DFT results

crystal & case & method & remark & result \\
\hline
amorphous InGaZnO4 & O atom (neighbours Ga at 1.81 Å (which has 4 O), Zn at 1.86 Å (3 O), Zn at 2.03 Å (4 O); 3.14 Å from the defect) at an O vacancy (charge 0; the missing O was bonded to 1 In, 1 Ga and 1 Zn; nearest metals In at 1.6 Å, Ga at 1.7 Å, Zn at 2.2 Å, Zn at 3.0 Å and Ga at 3.6 Å), 1 eV broadening, energy scale calibrated to ZnO's measured peak & r2SCAN with half a core hole & not checked against measurements; a learned potential made the glass & O K-edge absorption cross section at the 1st of 3 peaks 1.11 Mb; σ_abs at O K-edge peak 2 of 3 0.73 Mb; σ_peak (O K-edge XAS, peak 3 of 3) 0.52 Mb \\
amorphous In-Ga-Zn-O (In:Ga:Zn = 1:1:4) & O atom (neighbours Zn at 1.87 Å (which has 4 O), Zn at 1.94 Å (5 O), Zn at 2.03 Å (6 O), Ga at 2.04 Å (5 O)), quenched, defect-free, sample ID 3, 1 eV broadening applied, energy calibrant: measured ZnO peak & LAK with a full core hole on r2SCAN geometries & not checked against measurements; a learned potential made the glass & O K-edge absorption cross section at the 1st of 4 peaks 1.01 Mb; σ_abs at O K-edge peak 2 of 4 0.99 Mb; σ_peak (O K-edge XAS, peak 3 of 4) 0.59 Mb; O K-edge NEXAFS peak height (absolute cross section, 4th of 4 peaks) 0.46 Mb \\
amorphous In-Ga-Zn-O (In:Ga:Zn = 2:1:1) & O atom (neighbours Zn at 1.96 Å (which has 4 O), In at 2.09 Å (6 O), In at 2.10 Å (6 O)), quenched, defect-free, sample ID 2, 1 eV broadening applied, energy calibrant: measured ZnO peak & r2SCAN with half a core hole & not checked against measurements; a learned potential made the glass & O K-edge absorption cross section at the 1st of 3 peaks 1.02 Mb; σ_abs at O K-edge peak 2 of 3 1.17 Mb; σ_peak (O K-edge XAS, peak 3 of 3) 0.39 Mb \\
amorphous In-Ga-Zn oxide (In:Ga:Zn = 2:1:2) & O atom (neighbours Ga at 1.91 Å (which has 5 O), Zn at 1.94 Å (4 O), In at 2.07 Å (6 O)), defect-free, quenched sample 1, 1 eV broadening, energy scale calibrated to ZnO's measured peak & LAK with a full core hole on r2SCAN geometries & not checked against measurements; a learned potential made the glass & O K-edge absorption cross section at the 1st of 3 peaks 1.07 Mb; σ_abs at O K-edge peak 2 of 3 0.63 Mb; σ_peak (O K-edge XAS, peak 3 of 3) 0.56 Mb \\